First-principles data

| Compound | Case | Method | Hirshfeld atomic charge of Sc [e] | q<sub>Hirshfeld</sub>(OH) [e] | Least positive Hirshfeld charge on one ethoxo ligand [e] | Most positive Hirshfeld charge on one ethoxo ligand [e] | Unpaired spin population on scandium from Hirshfeld analysis | Hirshfeld fragment spin population ρ<sub>spin</sub> of the hydroxo ligand |
|---|---|---|---|---|---|---|---|---|
| gaseous Sc(OH)(OEt)2⁺ | doublet, cation of: diethoxo(hydroxo)scandium | ωB97X-D3(BJ) | 0.94 | -0.20 | -0.12 | 0.38 | 0.01 | 0.01 |